DFT results

B3LYP predicts that tetragonal Na₂HgO₂ in #139 (-0.5% uniaxial strain along [100]) has a calculated minimum direct energy gap of 3.442 eV. hybrid DFT (HSE06) gives tetragonal Ru₂RhAl₃ in #123 a formation energy per atom of -1.04 eV per atom.